First-principles data

Fe1 O8 P2 Sr1 Zn1 (P-1); r2SCAN+U; bulk modulus: 89 GPa
Au4 Mg2 Pd1 Zn1 (P4/mmm); r2SCAN meta-GGA; bulk modulus: 122 GPa
Al1 Ba2 Pd2 (Fdd2); r2SCAN meta-GGA; bulk modulus: 42 GPa
Cu3 Mn3 S8 (R-3m); r2SCAN meta-GGA; bulk modulus: 85 GPa
Hf1 P4 Y1 Zr2 (P2/m); r2SCAN meta-GGA; bulk modulus: 129 GPa
Cs2 Ga1 Li3 O4 (Ibam); r2SCAN meta-GGA; bulk modulus: 52 GPa
Sc3MoRu4 (R-3m); r2SCAN meta-GGA; bulk modulus: 185 GPa
Al1 Ir1 Mg1 Rh1 (F-43m); r2SCAN meta-GGA; bulk modulus: 190 GPa
Au1 La1 O1 S1 (Cmme); r2SCAN meta-GGA; bulk modulus: 83 GPa
Au1 Bi3 S5 (C2/m); r2SCAN+rVV10; bulk modulus: 48 GPa
ordered Zr0.5Ti0.5FeIrAl (P-4m2); r2SCAN meta-GGA; bulk modulus: 217 GPa
α-strontium cyanamide; r2SCAN meta-GGA; bulk modulus: 57 GPa
Ag1 Ca1 Sn2 (I4/mmm); r2SCAN meta-GGA; bulk modulus: 53 GPa
Al10 Mn2 Sc1 (Cmcm); r2SCAN meta-GGA; bulk modulus: 93 GPa
Ni3 Pt1 Y4 (Pm); r2SCAN meta-GGA; bulk modulus: 87 GPa
Y8Rh5C12 (C2/m); r2SCAN meta-GGA; bulk modulus: 116 GPa
Al1 Au3 Ga4 La2 (P-4m2); r2SCAN meta-GGA; bulk modulus: 98 GPa
N1 Zn1 Zr6 (P-1); r2SCAN meta-GGA; bulk modulus: 107 GPa
In4 La9 (I4/m); r2SCAN meta-GGA; bulk modulus: 37 GPa
Ba1 Ga3 Zn1 (I-4m2); r2SCAN meta-GGA; bulk modulus: 54 GPa
InV3O9 (C2/c); r2SCAN meta-GGA; bulk modulus: 33 GPa
Ba3 Lu4 O9 (R3); r2SCAN meta-GGA; bulk modulus: 120 GPa
Ga3 Mg3 Pd1 Si2 (P-62m); r2SCAN meta-GGA; bulk modulus: 85 GPa
Ba1 Ir1 Mn1 O6 (P312); r2SCAN+U; bulk modulus: 102 GPa
Ac3 N6 P2 Sc1 (P-3m1); r2SCAN meta-GGA; bulk modulus: 131 GPa
Ge1 In1 N2 V4 (P-6m2); r2SCAN meta-GGA; bulk modulus: 134 GPa
In1 Ir1 La1 (Pnma); r2SCAN meta-GGA; bulk modulus: 103 GPa
B4 Ga1 Na3 O9 (P21/m); r2SCAN meta-GGA; bulk modulus: 63 GPa
Ca2 Ga5 Zn3 (P-4m2); r2SCAN meta-GGA; bulk modulus: 64 GPa
Ga4 Mg1 Pt3 Sr2 (P-4m2); r2SCAN meta-GGA; bulk modulus: 88 GPa
U(C2O4)2·2H2O (C2/c); r2SCAN+rVV10; bulk modulus: 39 GPa
La2 O5 Pd1 (I4/m); r2SCAN meta-GGA; bulk modulus: 128 GPa